DFT results

hydroxylated wurtzite ZnO(0001), with 5.6 bridging OH per nm², Ga atom (in C2H7GaNO; bonded to O and N, and to 2 O of the surface) of the adsorbed product of the step O-Ga(NMe2)2* + H2O → O-Ga(NMe2)(OH)* + HNMe2 (earlier: Ga(NMe2)3 monomer binds at O-H and loses NMe2 as HNMe2), coverage 0.92 per nm² by r2SCAN+rVV10 (remark: the slab has an unscreened polarization field; the product may have lower forms) => bond length Ga-O 1.81 Å, bond length Ga-N 1.98 Å, shortest bond length Ga-O (to the surface) 1.78 Å, longest bond length Ga-O (to the surface) 1.92 Å, height above the adsorbate-free surface's top heavy atom 1.4 Å